formula & space group & system & theory & remark & calculated band gap [eV] \\
\hline
Sr4IrS6 & R-3c & - & HSE06 & - & 0.00 \\
WCrB & Immm & (100) surface, 6.1 Å film & PBEsol & - & 0.00 \\
In3Al2N2P3 & Imm2 & (100) surface, 3.8 Å film & HSE06 & - & 1.65 \\
Zr2In & P63/mmc & - & optB88-vdW & - & 0.00 \\
Ti2PdCu2 & P4/nmm & - & r2SCAN & - & 0.00 \\
EuCrO4 & I41/amd & - & PBEsol & - & 0.00 \\
SrAuAs & I4$_1$md & (110) slab, thickness t = 7.7 Å & HSE03 & - & 0.63 \\
Mg$_5$Rh$_6$Bi & Cmmm & (010) slab, thickness t = 19.8 Å & r²SCAN+SOC & - & 0.00 \\
Ba$_6$HfO$_8$ & Fm$\bar{3}$m & - & HSE06 & - & 3.83 \\
Mn3Co7 & P4/mmm & - & HSE06 & not the ground state & 0.00 \\
ScAlSe2Te & Imm2 & - & GW (G0W0 from r²SCAN) & - & 1.49 \\
Cs2TeCl4Br2 & I4/mmm & (100) surface, 11.3 Å film & HSE06 & - & 3.23 \\